Crystal, Case, Functional, Remark, Result
HfO2 (amorphous), "reaction Hf-O + H2S → Hf-SH + H-O of one molecule with one Hf-O bond, breaking one 2.08 Å bond picked so that both TS and product lie low in energy, where the target Hf has 6 bonds to O and the outgoing O has 3 to Hf, the breaking one meeting the others at 106° and 147°", transition-state theory on r²SCAN+rVV10, not checked against measurements; a learned potential made the glass; other bonds change too; may be several orders of magnitude too high; the search is unsure in glasses with a metal; the highest of 2 saddles; the attacked bond doesn't fully break; a higher saddle may lie on the way; no tunnelling or back reaction, "log10(k/s⁻¹) at 25 °C, with the molecule already next to the bond -9.0; decadic logarithm of the rate in s⁻¹, normalised per bond, with the dissolved molecules in equilibrium with 1 bar of gas at 25 °C -24.8"
Ta3N5 (amorphous), "reaction Ta-N + CH3OH → Ta-OCH3 + H-N of one molecule with one Ta-N bond, breaking one 1.98 Å bond, chosen for its low saddle-point energy, between an attacked Ta with 5 N ligands and a leaving N linking 3 Ta at 95° and 159° to the bond", transition-state theory on r²SCAN+rVV10, "not checked against measurements; a learned potential made the glass; other bonds change too; the search is unsure in glasses with a metal; includes the molecule's move from another atom, where it may react more easily; the attacked bond doesn't fully break; no tunnelling or back reaction", "log10(k/s⁻¹) at 400 °C, with the molecule already next to the bond 10.0; log10(k/s⁻¹) at 900 °C, with the molecule already next to the bond 11.5"